Computed values

hydroxyl-covered monoclinic ZrO₂(1̄11) with a bridging OH density of 4.5 × 10¹⁴ cm⁻², surface Zr atom (bonded to 6 O and H; 1.8 Å below the adsorbate-free surface's top heavy atom) beside intact adsorbed SiH2(NEt2)2, adsorbate coverage of 0.75 per nm² by r2SCAN ΔSCF on r2SCAN+rVV10 geometries (remark: its lab check passed, but had no case like this; its calibration, in a metal, may not carry over; a bond of the surface opens; less sure for a transition metal in a compound) → core-level Zr 3d5/2 binding energy (from the vacuum level of the adsorbate-free surface, calibrated to one measured line) 186.19 eV
dried amorphous SiO₂ surface with strained, exposed Si and a free OH density of 1.4 nm⁻², Zr atom (bonded to 3 N and 5 C, and to O of the surface) of intact adsorbed ZrCp(NMe2)3, adsorbate coverage of 0.69 per nm² by r2SCAN ΔSCF on r2SCAN+rVV10 geometries (remark: its lab check passed, but had no case like this; one small patch, and a learned potential made the glass; the surface is metastable, as it has a lower form; partly dissociated, with a bond stretched by over 18%; its calibration, in a metal, may not carry over; at best metastable, as a reacted form is lower; less sure for a transition metal in a compound) → core-level Zr 3d5/2 binding energy (from the vacuum level of the adsorbate-free surface, calibrated to one measured line) 187.53 eV